compound  symmetry  system  functional  remark  result
VPt9Pd2  No. 123  iron incorporated on the vanadium sublattice, site fraction 1/4  r²SCAN  doubtful: the cells may be in different spin or electronic states, so their differences needn't come from the stated change  energy of substitution 0.67 eV
AuBS2  No. 4  -  TASK  -  directionally averaged hole effective mass (harmonic mean) 0.668 m₀